{"compound": "Se3S", "space_group": "C2", "system": "C2-type order, 0% pairs of dissimilar atoms", "method": "HSE06+D3", "theoretical density [g/cm3]": 3.629, "average nearest-neighbor distance ⟨d_NN⟩ [Å]": 2.196, "unit-cell parameter a [Å]": 11.28, "lattice parameter b [Å]": 8.798, "c [Å]": 5.586, "lattice angle β of the conventional cell [degrees]": 117.4}